First-principles data

otherwise clean GaN(10-10), reaction Ga(CH3)2* + H* → GaCH3* + CH4(g) (elimination from an adsorbed fragment; the group's CH3 leaves with the other site's H) at two bonded surface atoms (Ga-H and N-Ga(CH3)2), 1.32 nm² cell
functional: transition-state theory on ωB97M-V//r2SCAN+rVV10
remark: not checked against measurements
log10 of the rate constant in s⁻¹ at 700 °C: -0.2
log10 of the rate constant in s⁻¹ at 900 °C: 2.2
log10 of the rate constant in s⁻¹ at 1100 °C: 3.8

Si(001)-(2×1):H surface, apart from the reacting sites, reaction SiH2Cl2(g) → SiH2Cl* + Cl* (dissociative adsorption) at the two atoms of one dimer (bare Si and bare Si), 2.36 nm² cell
functional: transition-state theory on HSE06-D3(BJ)//r2SCAN+rVV10 with a ωB97M-V cluster correction
remark: r2SCAN+rVV10 missed its lab check on barriers
common logarithm of the rate constant in s⁻¹ for the adsorbed reactant to cross the barrier at 800 °C: 11.4
common logarithm of the rate constant in s⁻¹ for the adsorbed reactant to cross the barrier at 1000 °C: 11.4

clean (001)-oriented Si0.75Ge0.25 surface with a 2×1 surface unit cell, reaction Si2H6(g) → Si2H5* + H* (dissociative adsorption) at the two atoms of one dimer (bare Si and bare Si), 2.41 nm² cell
functional: transition-state theory on HSE06-D3(BJ)//r2SCAN+rVV10
remark: r2SCAN+rVV10 missed its lab check on barriers; one random arrangement of the alloy
common logarithm of the rate constant in s⁻¹ for the adsorbed reactant to cross the barrier at 1000 °C: 10.6

Nb(110) bearing 0.8 terrace Cl per nm², etch step *Nb + *Cl → NbCl(g) (the Nb is an adatom, and takes Cl from the terrace), 1.23 nm² cell
functional: transition-state theory on r2SCAN+rVV10
remark: not checked against measurements; the products lie above the transition state; the saddle may be that of another motion
log10 of the rate constant for crossing the barrier (in s⁻¹) at 25 °C: 5.0
log10 of the rate constant for crossing the barrier (in s⁻¹) at 250 °C: 8.3
log10 of the rate constant for crossing the barrier (in s⁻¹) at 600 °C: 10.0